First-principles data

[optB88-vdW] titanium nickel nitride Ti3NiN (space group Cmcm, orthorhombic), lattice parameters set to Zr3NiN values: calculated band gap = 0.00 eV
[TASK] gallium aluminum arsenide GaAlAs2 (space group P3m1, trigonal), (0001) plane strained biaxially by +1%: calculated band gap = 1.63 eV
[HSE06] BaRu2O6 (space group P-31m): calculated band gap = 0.00 eV
[PBEsol+SOC] yttrium gold phosphide YAu3P (space group P4mm, tetragonal): calculated band gap = 0.00 eV
[sX-LDA] rubidium lithium antimonide RbLi2Sb (space group R-3m, rhombohedral): calculated band gap = 0.77 eV
[HSE06] Al2AsSb (space group P-4m2, tetragonal), -0.5% uniaxial strain parallel to [110]: calculated band gap = 1.34 eV
[BLYP] LuGeNO2 (space group Imma), on the lattice of LaGeNO2: calculated band gap = 0.75 eV
[DD-r2SCANH] NaLaHfSnO6 (space group R3): calculated band gap = 7.17 eV